{"formula": "GeSbSe", "sg": "C2/m", "case": "sheet, 1 layer", "xc": "HSE06+D3", "computed band gap [eV]": 0.94}
{"formula": "CoCu4Al5", "sg": "#12", "case": "(010)-oriented surface, 8.0 Å film", "xc": "DFT-LDA", "workfunction [eV]": 4.85}
{"formula": "Rh5Pt", "sg": "#123", "case": "(110)-oriented surface, 7.6 Å film", "xc": "vdW-DF-cx", "remark": "doubtful: it includes the strain energy of another functional's geometry", "γ_surf [J/m^2]": 2.98}
{"formula": "Lu2Ru2O7", "sg": "Fd-3m", "case": "Mo substituting for Ru, 1 in 8", "xc": "HSE06 hybrid DFT", "remark": "doubtful: it includes the strain energy of another functional's geometry", "ΔE_sub [eV]": -2.14}
{"formula": "BaSrNi2O6", "sg": "#187", "xc": "DFT (PBEsol)", "conduction-band effective mass [m_0]": 1.30}
{"formula": "GdYC4", "sg": "#65", "xc": "MACE-MPA-0 (machine-learned potential)", "atomic volume [Å3/atom]": 14.3}
{"formula": "Mn2Fe3Pt2Ni3", "sg": "#99", "case": "substitutional Au impurity at the Ni site (site 2 of 3), 16.7% Au", "xc": "r2SCAN+rVV10", "remark": "not the ground state", "electronic DOS in a window of about ±0.4 eV centered on the Fermi energy [states/eV per atom]": 0.642, "spin polarization near E_F [%]": -51.75, "total spin moment m_s of the cell [μB]": 39.55, "maximum local spin moment [μB]": 4.066}
{"formula": "CsSiTe3", "sg": "#9", "case": "neutral Cs vacancy (17-fold site), 40-atom cell, from the pure elements", "xc": "r2SCAN+rVV10+SOC", "remark": "doubtful: it includes the strain energy of another functional's geometry", "formation energy [eV]": 3.50}
{"formula": "NbCuSn", "sg": "#62", "case": "(010)-oriented surface, 5.8 Å film", "xc": "optB88-vdW", "remark": "doubtful: it includes the strain energy of another functional's geometry", "γ_surf [J/m^2]": 1.64}
{"formula": "Y3BiO4Se2", "sg": "#38", "xc": "SevenNet-l3i5 (machine-learned potential)", "polycrystalline shear modulus in the Voigt-Reuss-Hill approximation [GPa]": 18.37, "E_VRH [GPa]": 51.14, "maximum zone-centre phonon frequency ω_max of the modelled cell [1/cm]": 559.8, "mixing energy relative to Bi2O2Se and Y2O2Se in the I4/mmm structure [meV/atom]": 6.154, "Voigt-Reuss-Hill Poisson ratio ν_VRH": 0.392, "polycrystalline longitudinal elastic wave velocity v_l [km/s]": 4.051}
{"formula": "Pt2AuTe3", "sg": "#164", "case": "(0001)-oriented surface, 5.1 Å film", "xc": "SOGGA", "computed band gap [eV]": 0.00}
{"formula": "VNi2Si3", "sg": "#115", "xc": "DFT (PBEsol)", "polycrystalline shear modulus in the Voigt-Reuss-Hill approximation [GPa]": 70.87, "E_VRH [GPa]": 186.9, "C11 [GPa]": 289.8, "C12 [GPa]": 70.53, "C13 [GPa]": 140.5, "C33 [GPa]": 269.1}
{"formula": "BaMgH4", "sg": "Cmcm", "case": "(110) surface, 11.8 Å film", "xc": "HISS", "remark": "doubtful: it includes the strain energy of another functional's geometry", "γ_surf [J/m^2]": 0.57}
{"formula": "ordered Cd0.25Hg0.75Se", "sg": "#215", "xc": "PET-MAD-S 1.6 (machine-learned potential)", "formation energy from the elements [eV per atom]": -0.38}
{"formula": "LiCl", "case": "slab cut parallel to the (110) plane, about 12 Å thick", "xc": "N12-SX", "E_vac − E_CBM [eV]": 1.66}
{"formula": "K2NaInAs2", "sg": "C2/c", "case": "P substituting for As, 1 in 8", "xc": "AK13", "computed largest spacing between adjacent energy levels near the Fermi level [eV]": 2.319, "computed electronic gap between occupied and empty levels [eV]": 2.319}
{"formula": "MgCd2ZnTe4", "sg": "Pmm2", "case": "neutral Zn vacancy, 32-atom cell, from the pure elements", "xc": "DFT (PBEsol)", "formation energy [eV]": 2.52}
{"formula": "Pr3Tl", "sg": "Pm-3m", "case": "neutral Tl vacancy, 32-atom cell", "xc": "DFT (PBEsol)", "mean outward displacement of first-shell atoms from the defect site [Å]": -0.047, "largest displacement magnitude among host-lattice atoms [Å]": 0.047}
{"formula": "ellisite (Tl3AsS3)", "xc": "r2SCAN meta-GGA", "formation energy from the elements [eV per atom]": -0.40}
{"formula": "Ta10Ga6N", "sg": "#162", "case": "substitutional Al impurity at the Ga site, 1 in 12", "xc": "HSE12s", "remark": "doubtful: the average over energy may be far from the value at the Fermi level itself, and can even change the other way", "electronic DOS in a window of about ±0.4 eV centered on the Fermi energy [states/eV per atom]": 0.319}
{"formula": "Fe2Pt3Al", "sg": "#65", "xc": "vdW-DF-C09", "electronic DOS in a window of about ±0.4 eV centered on the Fermi energy [states/eV per atom]": 0.706, "spin polarization near E_F [%]": -54.73, "maximum local spin moment [μB]": 2.916}
{"formula": "VSn2S6", "sg": "#148", "xc": "HSE06+D3(BJ)", "remark": "doubtful: it includes the strain energy of another functional's geometry", "formation energy from the elements [eV per atom]": -0.63}
{"formula": "Ag3AuIn4O8", "sg": "#166", "xc": "HSE06 hybrid DFT", "remark": "doubtful", "m_h* (harmonic average over directions) [m_0]": 1.046}
{"formula": "V5W4Ru", "case": "slab cut parallel to the (101) plane, about 9 Å thick ({510} on the underlying cubic axes), with Nb for the outermost V", "xc": "DFT-LDA", "workfunction [eV]": 3.52}
{"formula": "ordered Ga0.2Al0.8N", "sg": "#87", "xc": "DFT-LDA", "remark": "doubtful: it includes the strain energy of another functional's geometry", "formation energy from the elements [eV per atom]": -1.37}
{"formula": "Mg2Pd4AuBi", "sg": "R-3m", "case": "neutral Mg-on-Bi antisite, 32-atom cell", "xc": "vdW-DF3-opt2", "electronic DOS in a window of about ±0.4 eV centered on the Fermi energy [states/eV per atom]": 0.416}
{"formula": "Zr2TaSe5Te", "sg": "#8", "xc": "MACE-MPA-0 (machine-learned potential)", "remark": "doubtful: it includes the strain energy of another functional's geometry", "formation energy from the elements [eV per atom]": -1.07}
{"formula": "Pt4AuCu", "sg": "#123", "case": "(110)-oriented surface, 7.8 Å film", "xc": "AM05", "remark": "doubtful: it includes the strain energy of another functional's geometry", "γ_surf [J/m^2]": 2.15}
{"formula": "Ba3Ti2MnO9", "sg": "#164", "xc": "r2SCAN+rVV10", "computed largest spacing between adjacent energy levels near the Fermi level [eV]": 1.868, "computed electronic gap between occupied and empty levels [eV]": 1.868}
{"formula": "Sn3Si5C6Ge2", "sg": "P1", "case": "B substituting for C (site 4 of 6), 1 in 12", "xc": "HSE06 hybrid DFT", "remark": "doubtful", "ΔE_sub [eV]": -0.85}
{"formula": "InAl4PAs4", "sg": "#8", "case": "(010)-oriented surface, 4.0 Å film", "xc": "DFT (PBEsol)", "valence band maximum below the vacuum level [eV]": 5.62}
{"formula": "α-AgGaO2", "case": "substitutional Pd impurity at the Ga site, 1 in 7", "xc": "HSE06 hybrid DFT", "computed electronic gap between occupied and empty levels [eV]": 1.173, "total spin moment m_s of the cell [μB]": 1, "maximum local spin moment [μB]": 0.577}